Q: What does PET-OMAD-S (machine-learned potential) give for Ga₂AlN₂P (P3m1, no. 156) (+1% biaxial strain parallel to (112̄0))?
A: The energy difference ΔE with respect to the unstrained lattice is 2.125 meV/atom and the average in-plane stress (tensile positive) is 2.502 GPa.

Task: estimate the DFT-r2SCAN result for the iron hafnium silicide Fe₄HfSi₃ (P4/mmm, no. 123) (under biaxial strain of -3% in the (001) plane, other dimensions fixed).
Answer: energy difference ΔE with respect to the unstrained lattice 41.17 meV/atom and average in-plane stress (tensile positive) -20.74 GPa

Q: What does r2SCAN+D3(BJ) give for 4H-SnS₂ (sheared by +1.8% between the [0001] and [11̄00] axes)?
A: The energy difference ΔE with respect to the unstrained lattice is 0.222 meV/atom and the shear stress σ_s is 0.172 GPa.

Task: estimate the DFT-PBEsol result for the barium rhenium hydride Ba₂ReH₇ (Cm, no. 8) (-1.6% biaxial strain parallel to (001)).
Answer: energy difference ΔE with respect to the unstrained lattice 1.661 meV/atom and average in-plane stress (tensile positive) -1.205 GPa

Task: estimate the EAM (force field) result for intermetallic PdPt₅Ag₂ (Immm, no. 71) (ε_[001] = +1.6%, uniaxial).
Answer: energy difference ΔE with respect to the unstrained lattice 1.331 meV/atom and uniaxial normal stress (compression negative) 1.740 GPa

Q: What does DFT-PBEsol give for Rb2KInBr4 (P2/m) (+2% uniaxial strain along [001])?
A: The energy difference ΔE with respect to the unstrained lattice is 0.612 meV/atom and the uniaxial normal stress (compression negative) is 0.268 GPa.

Task: estimate the PET-OMAD-S+D3(BJ) (machine-learned potential) result for AgAuCl4 (C2/c) (-1% biaxial strain in the (001) plane).
Answer: energy difference ΔE with respect to the unstrained lattice 0.311 meV/atom and average in-plane stress (tensile positive) -0.233 GPa

Q: What does CHGNet 0.3.0 (machine-learned potential) give for AlB2-type TiB₂ (ε_[112̄0] = -0.75%, uniaxial)?
A: The energy difference ΔE with respect to the unstrained lattice is 0.285 meV/atom and the uniaxial normal stress (compression negative) is -1.258 GPa.

Task: estimate the DFT-PBEsol result for the molybdenum nitride MoN₂ (P6₃/mmc, no. 194) (ε_[11̄00] = +1.6%, uniaxial).
Answer: energy difference ΔE with respect to the unstrained lattice 3.173 meV/atom and uniaxial normal stress (compression negative) 7.241 GPa

Q: What does DFT-PBEsol give for B3 AlAs (-1% biaxial strain parallel to (111))?
A: The energy difference ΔE with respect to the unstrained lattice is 2.369 meV/atom and the average in-plane stress (tensile positive) is -1.631 GPa.

Q: What does DFT (LDA) give for the yttrium scandium oxide YScO₄ (Cm, no. 8) (under biaxial strain of +2% in the (010) plane, other dimensions fixed)?
A: The energy difference ΔE with respect to the unstrained lattice is 11.09 meV/atom and the average in-plane stress (tensile positive) is 7.669 GPa.

Task: estimate the DFT-r2SCAN result for the cesium potassium rubidium fluoride CsK₂Rb₂F₅ (C2/m, no. 12) (ε_[001] = -2%, uniaxial).
Answer: energy difference ΔE with respect to the unstrained lattice 0.704 meV/atom and uniaxial normal stress (compression negative) -0.503 GPa

Q: What does vdW-DF-cx give for As₂SSe₂ (R3̄m, no. 166) (+3% biaxial strain parallel to (0001))?
A: The energy difference ΔE with respect to the unstrained lattice is 14.22 meV/atom and the average in-plane stress (tensile positive) is 3.280 GPa.

Q: What does DFT-HSE06 give for chalcopyrite AgTlSe₂ (-0.75% biaxial strain parallel to (100))?
A: The energy difference ΔE with respect to the unstrained lattice is 0.406 meV/atom and the average in-plane stress (tensile positive) is -0.307 GPa.

Q: What does DFT-r2SCAN give for ordered Al₁.₅Ga₀.₅O₃ (Pc, no. 7) (ε_[010] = +1%, uniaxial)?
A: The energy difference ΔE with respect to the unstrained lattice is 1.056 meV/atom and the uniaxial normal stress (compression negative) is 3.911 GPa.

Task: estimate the PET-OMat-S+D3(BJ) (machine-learned potential) result for bismuthinite (Bi2S3) (Pnma) (-2.4% uniaxial strain along [001], other dimensions held).
Answer: energy difference ΔE with respect to the unstrained lattice 3.326 meV/atom and uniaxial normal stress (compression negative) -1.893 GPa

Task: estimate the PET-OMAD-S (machine-learned potential) result for Ag₂CdGeTe₂Se₂ (C2, no. 5) (+0.75% biaxial strain parallel to (100)).
Answer: energy difference ΔE with respect to the unstrained lattice 0.404 meV/atom and average in-plane stress (tensile positive) 0.308 GPa

Q: What does PET-OMat-S (machine-learned potential) give for hawleyite (CdS) (ε_[001] = -0.5%, uniaxial)?
A: The energy difference ΔE with respect to the unstrained lattice is 0.043 meV/atom and the uniaxial normal stress (compression negative) is -0.127 GPa.

Task: estimate the DFT-r2SCAN result for ordered Ga₀.₅Al₀.₅N (Cm, no. 8) (ε_[100] = +2.25%, uniaxial).
Answer: energy difference ΔE with respect to the unstrained lattice 5.200 meV/atom and uniaxial normal stress (compression negative) 6.802 GPa

Q: What does DFT-PBEsol give for Mg2SiO4 (Fd-3m) (-2.4% biaxial strain in the (001) plane)?
A: The energy difference ΔE with respect to the unstrained lattice is 13.05 meV/atom and the average in-plane stress (tensile positive) is -9.669 GPa.

Q: What does MACE-MPA-0+D3(BJ) (machine-learned potential) give for ordered In₀.₇₅Ga₀.₂₅Se (R3m, no. 160) (ε_[112̄0] = +1.6%, uniaxial)?
A: The energy difference ΔE with respect to the unstrained lattice is 1.310 meV/atom and the uniaxial normal stress (compression negative) is 0.895 GPa.

Task: estimate the rev-vdW-DF2 result for LuMgNO (P4/mmm, no. 123) (under biaxial strain of +3% in the (110) plane, other dimensions fixed).
Answer: energy difference ΔE with respect to the unstrained lattice 25.17 meV/atom and average in-plane stress (tensile positive) 10.42 GPa

Q: What does MACE-MPA-0 (machine-learned potential) give for PdNiF6 (R-3) (+1.5% shear strain between [0001] and [11-20])?
A: The energy difference ΔE with respect to the unstrained lattice is 0.443 meV/atom and the shear stress σ_s is 0.735 GPa.

Q: What does rSCAN give for the scandium indium aluminum nitride ScInAl₂N₄ (P4̄m2, no. 115) (+2.4% biaxial strain parallel to (100))?
A: The energy difference ΔE with respect to the unstrained lattice is 15.47 meV/atom and the average in-plane stress (tensile positive) is 8.250 GPa.

Q: What does GFN1-xTB (tight binding) give for ordered Sn₀.₂₅Ge₀.₇₅ (R3m, no. 160) (+1.5% biaxial strain parallel to (0001))?
A: The energy difference ΔE with respect to the unstrained lattice is 4.202 meV/atom and the average in-plane stress (tensile positive) is 1.675 GPa.

Task: estimate the MACE-MPA-0 (machine-learned potential) result for the copper zinc zirconium selenide Cu₂ZnZrSe₄ (I4̄2m, no. 121) (sheared by +1.5% between the [001] and [100] axes).
Answer: energy difference ΔE with respect to the unstrained lattice 0.143 meV/atom and shear stress σ_s 0.127 GPa

Task: estimate the GFN1-xTB (tight binding) result for ordered Sn₀.₃Si₀.₇ (I4̄m2, no. 119) (ε_[110] = +1.5%, uniaxial).
Answer: energy difference ΔE with respect to the unstrained lattice 1.060 meV/atom and uniaxial normal stress (compression negative) 0.967 GPa

Task: estimate the DFT-PBEsol result for CaSn2S3 (I4/mmm) (+1% uniaxial strain along [100]).
Answer: energy difference ΔE with respect to the unstrained lattice 0.543 meV/atom and uniaxial normal stress (compression negative) 0.744 GPa

Q: What does r2SCAN-L give for ordered AlP₀.₆As₀.₄ (R3m, no. 160) (+1.2% biaxial strain parallel to (0001))?
A: The energy difference ΔE with respect to the unstrained lattice is 3.606 meV/atom and the average in-plane stress (tensile positive) is 2.194 GPa.

Task: estimate the DFT-PBEsol result for ZnSiN₂ (R3̄m, no. 166) (ε_[112̄0] = +0.5%, uniaxial).
Answer: energy difference ΔE with respect to the unstrained lattice 0.240 meV/atom and uniaxial normal stress (compression negative) 2.312 GPa

Task: estimate the WC result for ordered GaP₀.₅As₀.₅ (P3m1, no. 156) (-0.5% biaxial strain parallel to (0001)).
Answer: energy difference ΔE with respect to the unstrained lattice 0.645 meV/atom and average in-plane stress (tensile positive) -0.921 GPa

Task: estimate the MACE-MPA-0 (machine-learned potential) result for TiAu2 (I4/mmm) (-2.4% biaxial strain in the (100) plane).
Answer: energy difference ΔE with respect to the unstrained lattice 9.637 meV/atom and average in-plane stress (tensile positive) -2.769 GPa